1. clean molybdenum (110) surface, 1-octanethiol adsorbed, simulation cell cross-section 1.54 nm²: r2SCAN+rVV10 nearest-neighbor distance from the molecule's S to surface Mo 2.42 angstrom, Bader charge of the adsorbate -0.33 e